Computed values

| crystal | case | theory | remark | common logarithm of the net per-site reaction rate in s⁻¹ at 150 °C, competition from other reactions ignored | common logarithm of the net per-site reaction rate in s⁻¹ at 250 °C, competition from other reactions ignored | common logarithm of the net per-site reaction rate in s⁻¹ at 350 °C, competition from other reactions ignored | common logarithm of the net per-site reaction rate in s⁻¹ at 450 °C, competition from other reactions ignored |
|---|---|---|---|---|---|---|---|
| methylated amorphous SiO2 (a model of SiOCH), with 2.8 Si-CH3 and 1.4 OH per nm² | reaction Mo(C6H6)2 → Mo(C6H6)* + C6H6, 1.45 nm² cell, gas at 10 Pa | transition-state theory on optB88-vdW//r2SCAN+rVV10 | r2SCAN+rVV10 missed its lab check on sticking probabilities; a lower path may exist; a structure isn't fully relaxed; an upper limit; from a constrained structure, not a true saddle; one patch of a glass that a learned potential made; the slab may have a lower form; with estimated vibrations | -20.1 | -15.7 | -12.7 | -10.5 |